Calculated properties

| Crystal | Space group | System | Functional | Remark | Result | lab value |
|---|---|---|---|---|---|---|
| GeSi$_5$ | P$\bar{3}$m1 | - | MACE-MPA-0 (machine-learned potential) | - | average volume per atom 21.0 Å³/atom | - |
| ordered SrHf$_{0.5}$Zr$_{0.5}$O$_3$ | P4mm | - | PBE | - | calculated band gap 3.55 eV | - |
| Al$_3$Co$_2$Sm | P6/mmm | +1.5% isotropic strain within the (0001) plane | WC | - | net magnetization 1.02 Bohr magnetons per atom | - |
| GaInNSb | R3m | - | r2SCAN | - | electronic DOS in a window of about ±0.2 eV centered on the Fermi energy 0.163 states/eV per atom | - |
| PtSi$_4$Ti | R$\bar{3}$m | - | LDA | - | electronic DOS in a window of about ±0.2 eV centered on the Fermi energy 0.356 states/eV per atom | - |
| Ge$_2$Sc$_2$Te$_5$ | P$\bar{3}$m1 | -4.5% [1$\bar{1}$00] uniaxial strain | rev-vdW-DF2 | - | average volume per atom 27.9 Å³/atom | - |
| Ba$_2$NbO$_6$Sc | P4/mmm | - | rSCAN | doubtful | electron effective mass 0.47 m_0 | - |
| ordered In$_{0.5}$Al$_{0.5}$P$_{0.5}$Sb$_{0.5}$ | P3m1 | - | PBEsol | - | lowest optical phonon frequency at Γ (imaginary shown as negative) 44.69 cm-1 | - |
| BrCsI$_5$RbSi | Imm2 | +2.4% isotropic strain within the (001) plane | PBEsol | doubtful: the gap is so narrow that the bands may be inverted | electron effective mass 0.25 m_0 | - |
| CsCl-type caesium bromide | - | (110) in-plane biaxial strain of +2.4%, no out-of-plane cell relaxation | PBEsol | - | low-frequency dielectric constant 9.3 | unstrained CsBr (Pm-3m): static permittivity 6.51 (298 K, at 1 MHz) |
| ordered CoGe$_{0.5}$Si$_{0.5}$ | P2$_1$ | - | PBEsol | - | shortest center-to-vertex distance in the Si coordination polyhedron 2.311 Å; longest Si–neighbour distance in the first coordination sphere 2.810 Å | - |
| Mo$_3$NbW$_2$ | C2/m | -0.8% isotropic strain within the (010) plane | PBEsol | - | average volume per atom 15.6 Å³/atom | - |
| CsCl-type cobalt monosilicide | - | +2.4% isotropic strain within the (111) plane | PET-OMat-S (machine-learned potential) | - | strain energy E$_s$ 11.68 meV/atom; mean in-plane normal stress in the tension-positive convention 7.172 GPa | - |
| Sr3Ir2O7 | Ccce | +1% uniaxial strain along [100] | PBEsol | - | strain energy E$_s$ 0.427 meV/atom; applied uniaxial stress (σ > 0 for tension) 1.050 GPa | - |
| In2PSb | R3m | - | MACE-MPA-0 (machine-learned potential) | - | formation energy per atom -0.12 eV per atom | - |
| hcp metallic lithium | P6$_3$/mmc | - | PET-OMat-S (machine-learned potential) | - | lowest optical phonon frequency at Γ (imaginary shown as negative) 122.6 cm-1 | - |